compound; space group; theory; remark; energy at which direct absorption first reaches 1 per micrometre [eV]; calculated onset energy in excess of the band gap Eg [eV]; energy at which direct absorption first reaches 10 per micrometre [eV]; 589 nm absorption coefficient due to k-conserving transitions [per μm]; ideal solar conversion efficiency of a 0.5 micron thick PV cell without phonon-assisted absorption [%]
C9H14BrN; P21; r²SCAN+rVV10 shifted to the HSE06 gap; -; 5.22; 0.12; 5.51; 0.00; 0.0
C18H10Cl2O2; P-1; r²SCAN+rVV10 shifted to the HSE06 gap; -; 2.93; 0.01; 3.83; 0.00; 5.1
Cs4SiS4; P42/nmc; r²SCAN+rVV10 shifted to the HSE06 gap; -; 4.22; 0.45; 4.74; 0.00; 0.0
FrK2I3; P-3m1; r²SCAN+rVV10 shifted to the HSE06 gap; -; 4.72; 0.04; 5.55; 0.00; 0.0
BiAgF4; P4/mmm; r²SCAN shifted to the HSE06 gap with spin–orbit coupling; -; 4.32; 1.00; 4.88; 0.00; 0.2
GdLiO2; Pnma; r²SCAN shifted to the HSE06 gap; -; 5.99; 0.03; 6.27; 0.00; 0.0
Rb5ClF4; C2/m; r²SCAN+rVV10 shifted to the HSE06 gap; -; 6.89; 0.35; 8.03; 0.00; 0.0
C4H8BF4N5; P-1; r²SCAN+rVV10 shifted to the HSE06 gap; -; 5.24; 0.05; 5.29; 0.00; 0.0
Al2EuAs2O7; R32; r²SCAN shifted to the HSE06 gap; -; 2.94; 0.01; 5.08; 0.00; 5.1
RbCuMgF6; Imma; r²SCAN shifted to the HSE06 gap; -; 3.69; 0.03; 4.03; 0.00; 0.5
NaAuCl6; C2/m; r²SCAN+rVV10 shifted to the HSE06 gap; -; 3.22; 0.17; 3.60; 0.00; 2.6
C12H20AuF6N4Sb; P-1; r²SCAN+rVV10 shifted to the HSE06 gap; -; 4.44; 0.10; 5.34; 0.00; 0.0
Ba2YBiO6; C2/m; r²SCAN shifted to the HSE06 gap; -; 4.23; 0.49; 4.50; 0.00; 0.0
Mn2CuCaBa2F14; C2/c; r²SCAN+U shifted to the HSE06 gap; -; 3.87; 0.02; 4.54; 0.00; 0.1
KFr5H6; C2/m; r²SCAN+rVV10 shifted to the HSE06 gap; -; 2.91; 0.04; 3.70; 0.00; 5.6
Cs2Rb3AgCl6; C2/m; r²SCAN+rVV10 shifted to the HSE06 gap; -; 5.86; 1.17; 6.37; 0.00; 0.0
C7H5BrN2; P21/c; r²SCAN+rVV10 shifted to the HSE06 gap; -; 4.04; 0.06; 4.10; 0.00; 0.0
Rb2Nd(NO3)5·4H2O; Cc; r²SCAN shifted to the HSE06 gap; 4f levels left out; 5.83; 0.19; 6.51; 0.00; 0.0
NaC4N3; P-1; r²SCAN shifted to the HSE06 gap; -; 5.02; 0.11; 6.02; 0.00; 0.0
LiZnRhF6; P42nm; r²SCAN shifted to the HSE06 gap; -; 4.54; 0.22; 4.81; 0.00; 0.0
SmCsGeS4; P212121; r²SCAN+rVV10 shifted to the HSE06 gap; 4f levels left out; 3.66; 0.21; 4.18; 0.00; 0.7
Cr2BiAcO6; R3; r²SCAN+U shifted to the HSE06 gap; -; 3.98; 0.29; 4.21; 0.00; 0.1
Rb2UF6; Cmcm; r²SCAN+U shifted to the HSE06 gap; -; 3.48; 0.05; 6.94; 0.00; 0.6
C12H24Br2CaN6O7; C2; r²SCAN+rVV10 shifted to the HSE06 gap; -; 5.86; 0.21; 5.86; 0.00; 0.0